Calculated properties

With PBEsol, we obtain for ScAl5N6 (space group C2/m) (+2% uniaxial strain along [010]) a hole eff. mass (directional harmonic avg.) of 0.560 mₑ, a strain energy of 4.962 meV/atom and a uniaxial normal stress (compression negative) of 8.915 GPa.